First-principles data

- diamond cubic Si (Fd-3m), F on Si's site, charge +1, F relaxed off the site: DFT-PBEsol (remark: from a small supercell, whose images affect the defect strongly) distance from F to Si (the nearest Si among the neighbors of F and of its starting site) 1.68 Å, distance from F to Si (the 2nd to 4th nearest Si among the neighbors of F and of its starting site) 2.84 Å
- 4H-SiC (P63mc), interstitial F, 4H polytype, charge -1: DFT (r2SCAN) distance from F to Si (the 3 nearest Si) 1.87 Å, stretching force constant between F and Si (the 3 nearest Si) 1.5 eV/Å², distance from F to C (the 3 nearest C) 2.26 Å, stretching force constant between F and C (the 3 nearest C) 7.1 eV/Å², distance from F to C (the 4th to 6th nearest C) 2.29 Å, stretching force constant between F and C (the 4th to 6th nearest C) 7.8 eV/Å²